DFT results

amorphous InGaZnO4 of low density (4.75 g/cm³), Zn atom (with a share of the trapped electrons; neighbours O at 1.92 and 2.02 Å; nearest metal Zn at 2.32 Å; 4.16 Å from the defect) at interstitial H (charge -1; as a hydroxyl; nearest metals Zn at 2.4 Å, Zn at 2.4 Å, Zn at 2.5 Å, Zn at 2.5 Å and Ga at 2.6 Å) by DFT-r2SCAN (remark: such values missed their lab check; a learned potential made the glass; it may ionize in a larger cell; metals trap two of the electrons, and in HSE06 such forms are almost never as stable as charge +1) → ⁶⁷Zn NQCC (C_Q) 39.8 MHz, EFG tensor asymmetry 0.55